The reaction N-H* + BF3 → N-BF2* + HF (first ligand exchange) on β-Si3N4(0001) with respective NH2 and NH surface densities of 6.0 and 6.0 nm⁻² (periodic cell with a 1.50 nm² cross section) was studied in RPBE//r²SCAN+rVV10 (remark: not checked against measurements), where its E(pre-reaction complex) − E(surface) − E(gas-phase reactant) equals -0.79 eV, its ΔE_rxn (separated reactants → separated products) equals 0.19 eV, its ΔE (separated reactants → adsorbed products, before desorption) equals 0.24 eV and its ΔE_des (gaseous product) equals -0.05 eV.

Within ωB97M-V//r²SCAN+rVV10 with a CCSD(T) cluster correction, the etch step (*GeH)(*Si)2Si(OH) + HF(g) → (*GeH)(*Si)SiF(OH) + *SiH (HF breaking the Si-Si back bond) on Si0.5Ge0.5(100) terminated by Si(OH)–Ge(H) dimers, on alternate sides of the row (initial Si coordination: O at 1.66, Si at 2.35, Si at 2.37, Ge at 2.47 Å, lateral cell area 1.22 nm²) (remark: not checked against measurements; one random arrangement of the alloy) is found to have an E_ads of the reactant prior to reaction (more negative = stronger binding) of -0.62 eV and a ΔE from the separated reactants to the product of -0.97 eV.

Within RPBE//r²SCAN+rVV10, the reaction O-Al(OiPr)2* + H2O → O-Al(OH)(OiPr)* + iPrOH (co-reactant's ligand exchange; following O-H* + Al(OiPr)3 → O-Al(OiPr)2* + iPrOH; the grafted Al is bonded to one O and one OH of the surface) on α-cristobalite SiO2(101) with a single-silanol surface concentration of 4.9 × 10¹⁴ cm⁻² (periodic cell with a 1.63 nm² cross section) (remark: not checked against measurements) is found to have an E(pre-reaction complex) − E(surface) − E(gas-phase reactant) of -0.60 eV, a ΔE_rxn (separated reactants → separated products) of 0.67 eV, a final-state energy with the by-product desorbed, referenced to the isolated reactants (best site found) of -0.24 eV, a ΔE (separated reactants → adsorbed products, before desorption) of -0.54 eV and a ΔE_des (gaseous product) of 1.20 eV.

Within HSE06-D3(BJ)//r²SCAN+rVV10 with a ωB97M-V cluster correction, the etch step (*Ge)2(*GeF)GeF + HCl(g) → (*Ge)2GeClF + *GeHF (HCl breaking the Ge-Ge dimer bond) on Ge(100)-(2×1), with one F on each dimer atom (1.28 nm² cell) (remark: not checked against measurements) is found to have an E_ads = E(surface + reactant) − E(surface) − E(reactant) of -0.30 eV and a reaction energy ΔEr (product relative to isolated reactants) of -1.07 eV.

The reaction TaCl5 → TaCl4* + Cl* (dissociative adsorption) on clean (0001) surface of Co (0.84 nm² slab cell) was studied in RPBE//r²SCAN+rVV10 (remark: not checked against measurements), where its adsorption energy before reaction, E(adsorbed) − E(separated) equals -0.53 eV, its ΔE_rxn from the separated reactants to the product equals -0.76 eV and its E_rxn at the most stable site found (product vs. separated reactants) equals -0.84 eV.

The reaction Si-H* + VCl4 → Si-VCl3* + HCl (ligand exchange on a hydrogen-ended surface) on H-covered Si(100)-(2×1) at 1 ML (one H per dimer atom) (1.18 nm² slab cell) was studied in RPBE//r²SCAN+rVV10 (remark: not checked against measurements), where its adsorption energy before reaction, E(adsorbed) − E(separated) equals 0.36 eV, its ΔE_rxn from the separated reactants to the separated products equals 1.19 eV, its reaction energy ΔE, separated reactants → adsorbed products (before desorption) equals 1.61 eV and its energy required to desorb the gaseous product equals -0.43 eV.

Within r²SCAN+rVV10, the reaction SiH2Cl2(g) + H* → SiH2Cl* + HCl(g) (exchange with a surface group; the molecule's Cl atom bonds to the surface group's H atom, and the rest of the molecule stays on the surface) at a surface N atom on H/GaN(000-1) (H coverage of 3/4 monolayer, surface supercell of 1.05 nm²) (remark: not checked against measurements) is found to have an adsorption energy before reaction, E(adsorbed) − E(separated) of -1.67 eV and a ΔE_rxn from the separated reactants to the separated products of 0.28 eV.

Within rev-vdW-DF2//r²SCAN+rVV10, the ligand transfer F* + Al(CH3)3 → CH3* + AlF(CH3)2, which hands CH3 to a top Hf atom (originally bonded to 6 F) on HfOF2 in the amorphous phase (lateral cell area of 1.39 nm²) (remark: not checked against measurements; one site of one small amorphous model) is found to have an E_ads of the reactant prior to reaction (more negative = stronger binding) of -1.13 eV, a ΔE_rxn (separated reactants → separated products) of 0.24 eV, a reaction energy before product desorption, relative to the separated reactants of -1.48 eV and an E_des(product) of 1.73 eV.